Computed values

Q: What does r2SCAN give for kappa-phase Hf9W4Fe (remark: metallic, and in good metals electrons carry most of the heat)?
A: The Pugh's ratio B/G is 2.62, the longitudinal speed of sound is 3.89 km/s, the transverse acoustic velocity is 1.96 km/s, the mean sound velocity vm is 2.19 km/s, the Debye temperature is 242 K and the theoretical minimum κL is 0.60 W/m-K.